compound & space group & method & volume [Å^3/atom] \\
\hline
Ga3AlAs4 & P3m1 & DFT-LDA & 22.3 \\